Simulation summary

1. melt-quenched amorphous InGaZnO4 (quench rate 270 K/ps), 12 O atoms (those within 4 Å of the defect) at an O vacancy holding one H (charge +1; as H on metal; the missing O was bonded to 1 Ga and 3 Zn; nearest metals Ga at 1.8 Å, Zn at 2.1 Å, Zn at 2.3 Å, Zn at 2.8 Å and Zn at 2.9 Å): r2SCAN (remark: not checked against measurements; a learned potential made the glass; without the cell's charged background, about 0.2 eV higher per unit of positive charge) initial-state ⟨EB(defect) − EB(no defect)⟩ for the O 1s level of the same atoms 0.16 eV